r2SCAN+D3(BJ) predicts that C12H12Br4CuN2 in P-1, no. 2 ((100) in-plane biaxial strain of -0.8%) (remark: doubtful: a missing or small moment may come from starting with too little spin, or none) has a near-Fermi-level density of states (DOS, window half-width ≈ 0.4 eV) of 0.088 states/eV per atom.